## Ca2Ni2Ga3 in C2/m, (001) surface, 12.3 Å film
DFT-r2SCAN results
E$_{surf}$: 1.13 J/m²

## zirconium telluride Zr$_{3}$Te in P4/mmm, (110) surface plane, film 7.8 angstroms in thickness
DFT-HSE06 results
remark: doubtful: it includes the strain energy of another functional's geometry
E$_{surf}$: 1.42 J/m²

## AlFeMnMoV (11$\bar{2}$0) in R3m, film 8.1 angstroms in thickness
DFT (LDA) results
remark: doubtful: it includes the strain energy of another functional's geometry
E$_{surf}$: 3.00 J/m²

## Ba-Rh-Au-Zn compound Ba$_{4}$Rh$_{2}$AuZn in P$\bar{6}$m2, (11$\bar{2}$0) surface plane, film 4.5 angstroms in thickness
DFT-r2SCAN results
E$_{surf}$: 0.49 J/m²